DD-PBE0 on HSE06 geometries predicts that a Mo atom occupying a Zn lattice site in wurtzite zinc monoxide (charge +2, spin 1, about C3v symmetry, nucleus: Zn with 4 O at 1.92 to 2.13 Å, 3.05 Å from the atom with the most spin, mean of 3 alike) has a ⁶⁷Zn electric quadrupole coupling e²qQ/h of 33.5 MHz and a Voronoi spin population of the atom of 0.008 electrons.
harmonic transition-state theory on RPBE//rev-vdW-DF2 predicts that the reaction Ir(C2H4)2(Cp)* → Ir(C2H4)2* + (Cp)* on Ir(111) precovered with 7.4 O per nm² (1.61 nm² cell) (remark: the barrier may be far too high, as the path may not begin at the reactant's lowest pose; DFT didn't follow the whole path; may be too fast, as any rise to the separated fragments isn't counted; the reactant is unbound in this method, so this means little) has a log10(k1/s⁻¹), forward step, T = 200 °C of -4.1, a log10(k1/s⁻¹), forward step, T = 300 °C of -1.1 and a log10(k1/s⁻¹), forward step, T = 400 °C of 1.1.
r2SCAN predicts that an O atom (bonded to 1 In and 2 Ga; 3.97 Å from the defect) at an O vacancy holding one H (charge +1; as H on metal; the missing O was bonded to 3 In and 1 Ga; nearest metals In at 2.0 Å, In at 2.1 Å, Ga at 2.4 Å, In at 2.6 Å and In at 3.8 Å) in amorphous In-Ga-O with In:Ga = 1:1 (remark: not checked against measurements; a learned potential made the glass; without the cell's charged background, about 0.2 eV higher per unit of positive charge; with the core hole its sign may differ) has an O 1s binding energy shift in the initial-state approximation, relative to the O mean in the pristine film of 0.03 eV and a change in the atom's initial-state O 1s binding energy on introducing the defect of -0.01 eV.
r2SCAN + Landauer transport predicts that N at the Σ7 (111) twist grain boundary in fcc Cu (interstitial, 0.86 solute atoms per nm²) (remark: this method missed its lab check on pure metals' clean boundaries; the solute changed the boundary's structure; may not be converged) has an impurity-induced excess boundary resistance (resistance × area) of 0.096 fΩ m², a Sharvin-corrected specific resistance of 0.199 fΩ m², an average reflection probability R of 18.2 % and an areal Landauer conductance of 0.9133 ×10¹⁵ S/m².